With DFT-r2SCAN, we obtain for a Ge vacancy near the interface of SiO2 on relaxed Si0.25Ge0.75(001) (9.0 Å into the Si0.25Ge0.75 from interface 2, at a site bonded to 3 Ge + 1 Si) (remark: one site in one model; one charge is only metastable; not converged with the cell's size; the same calculation in HSE06 missed its lab check) a transition level above valence band of Si0.25Ge0.75 (-2/-3) of 0.65 eV and a transition level above valence band of Si0.25Ge0.75 (-3/-4) of 0.99 eV.